DFT results

MgPdZn6 (C2/m) was studied in r2SCAN (remark: elastically unstable), where its elastic constant (C46) equals 12.9 GPa.